PW91 run on GaAlY2O6 (R-3) (remark: doubtful: the cell and its end members may not have kept one structure) finished: energy relative to the composition-weighted average of YAlO3 and YGaO3 in their R-3c forms = 2.407 meV per atom